Relaxed structures from a DFT study of the aqueous cleavage of the Si-O bond of Si(OH)2-O in the ring Si(OH)2O(SiH2O) (a cluster model of strained SiO2) by HF with H3O⁺; 3 further explicit waters, its parts already together

They can include metastable forms and fragments. Learned potentials proposed many of the starting structures.

An intermediate (1 F, 14 H, 8 O and 2 Si atoms, charge +1, singlet), relaxed in B3LYP-D4 in a continuum of water:
25
pbc="F F F"
O -0.27 -2.05 0.049
Si 0.135 -0.482 -0.218
O 1.599 0.075 0.303
O -1.105 0.653 -0.47
Si -1.67 0.99 1.07
O -0.557 -0.101 1.636
F 0.531 -0.619 -1.833
O -1.871 1.614 -2.742
O 2.839 -0.587 2.726
O -0.151 0.61 -4.23
O 0.401 -0.838 3.825
H -0.114 -2.654 -0.694
H 2.287 0.13 -0.379
H -3.069 0.575 1.262
H -1.412 2.379 1.48
H -0.212 -0.418 2.573
H -1.609 1.234 -1.834
H 0.344 0.108 -3.553
H -2.756 1.272 -2.967
H 2.462 -0.374 1.843
H 3.353 -1.398 2.594
H -1.167 1.226 -3.441
H 0.477 1.26 -4.589
H 1.361 -0.845 3.557
H 0.176 -1.759 4.034
